Computed values

With PET-OMat-S+D3(BJ) (machine-learned potential), we obtain for MgO2Zn (R3m) (biaxially strained by +2% in the (0001) plane) an energy relative to the unstrained cell of 7.045 meV/atom and a mean in-plane stress, positive in tension of 4.697 GPa.
With DFT (PBEsol), we obtain for a two-dimensional crystal of copper(II) chloride (both in-plane lattice constants changed by +1%) (remark: doubtful) an energy relative to the unstrained cell of 0.869 meV/atom and a mean in-plane stress, positive in tension of 0.368 N/m.